DFT results

[r2SCAN] Mg₂Cu₅O₇ [No. 44]: theoretical energy band gap = 0.00 eV
[GW (G0W0 from PBE)] scheelite-type RbReO₄: theoretical energy band gap = 7.22 eV